DFT results

| crystal | space group | case | functional | remark | result |
|---|---|---|---|---|---|
| bixbyite In2O3 | Ia-3 | interstitial Zn, charge +2, no free-carrier scattering, 1e20 defects/cm³ | PBEsol (partly with r2SCAN force constants) + T-matrix and Boltzmann transport | the same calculation in r2SCAN missed its lab check on dopants that give free carriers; the defect's scattering is probably a little low | mean phonon relaxation rate due to defect scattering at 0.5 THz 0.19 ns⁻¹; mean phonon relaxation rate due to defect scattering at 1 THz 4.6 ns⁻¹; mean phonon relaxation rate due to defect scattering at 1.5 THz 61 ns⁻¹; mean phonon relaxation rate due to defect scattering at 2 THz 180 ns⁻¹; mean phonon relaxation rate due to defect scattering at 3 THz 110 ns⁻¹; mean phonon relaxation rate due to defect scattering at 4 THz 110 ns⁻¹ |
| addition RuO4(g) + NH3(g) → RuO3(NH2)(OH)(g) | - | - | PBE0-D3(BJ) on a saddle from the learned potential OrbMol-v2 | not checked against measurements; DFT didn't confirm this saddle | electronic energy of the singlet transition state relative to the separated reactants 131.1 kJ mol⁻¹ |
| the gas-phase dissociative ionization e⁻ + Ta(NtBu)(NMe2)2 → Ta(NMe2)2⁺ + NtBu + 2 e⁻ | - | - | PBE0-D3(BJ)//ωB97X-D3(BJ) | not checked against measurements; a ground state's spin is unsure | minimum energy thermochemically required for the reaction at 0 K 11.49 eV |
| 4H-SiC | P63mc | O on C's site next to interstitial H, in its lowest form at each charge | hybrid DFT (HSE06) | the pair may not be bound; not checked against measurements | relaxation volume for q = +3, E_F at the VBM 1.2 Å3; relaxation volume in charge state +3 with the Fermi level at the conduction band minimum 2.2 Å3; strain derivative of the defect formation energy, dE_f/dε, for biaxial tension in the (001) plane, q = +3, E_F at the VBM -122 meV/%; strain derivative of the defect formation energy for uniaxial stress along [100] (tensile strain positive), charge state +3, E_F at the VBM, minimum over defect orientations -77 meV/%; maximum strain derivative of the defect formation energy over orientations, uniaxial tension along [100], charge state +3, Fermi level at the VBM -27 meV/% |
| aqueous [Mo(NH3)(H2O)5]³⁺ ion | - | octahedral, quartet | ωB97M-V/SMD//B3LYP-D4 with 12 explicit outer waters | - | net intrinsic atomic orbital charge of the outer-sphere water molecules 0.84 e |
| low-density amorphous structure of InGaZnO4 at 4.75 grams per cubic centimetre | - | 11 O atoms (those within 4 Å of the defect) at interstitial H (charge -1; as H on metal; nearest metals Ga at 1.5 Å, In at 3.0 Å, Ga at 3.2 Å, Ga at 3.4 Å and Ga at 3.5 Å) | DFT (r2SCAN) | not checked against measurements; a learned potential made the glass; usually not the lowest form at this charge; without the cell's charged background, about 0.2 eV higher per unit of positive charge | mean initial-state chemical shift in O 1s binding energy with respect to the same sites in the defect-free host -0.09 eV |
| bare GaAs(110) | - | etch step HBr(g) → Br (on 1 Ga) + H (on 1 As) (HBr splitting its H-Br bond, starting over Ga and As), 1.35 nm² cell | r2SCAN+rVV10 | not checked against measurements; no saddle was found; the barrier from the intact adsorbed state is unknown | activation energy relative to the start of the reaction path 0.00 eV |
| Co solute at the Σ9 (221)[1-10] STGB in fcc Cu | - | substituting for Cu, 2.61 solute atoms per nm² | r2SCAN + Landauer transport | this method missed its lab check on pure metals' clean boundaries; the solute hardly binds there; the solute's site lies off the boundary plane; the functionals differ widely on the added resistance; what a magnetic solute adds depends strongly on the functional; may not be converged | impurity-induced excess boundary resistance (resistance × area) 0.056 fΩ m²; Sharvin-corrected specific resistance 0.304 fΩ m²; average electron reflection coefficient 25.8 %; areal Landauer conductance 0.8466 ×10¹⁵ S/m² |